Simulation summary

[r²SCAN] YScS2 (yttrium scandium sulfide) (R-3m): crystallographic density Dx = 4.24 g/cm^3, ΔE vs. competing phases = 20 meV per atom, cohesive energy = 5.67 eV per atom, density of states at the Fermi level = 0.49 per eV per atom
[r²SCAN] Ta5As4 (tantalum arsenide) (I4/m): crystallographic density Dx = 12.00 g/cm^3, cohesive energy = 6.29 eV per atom, density of states at the Fermi level = 0.293 per eV per atom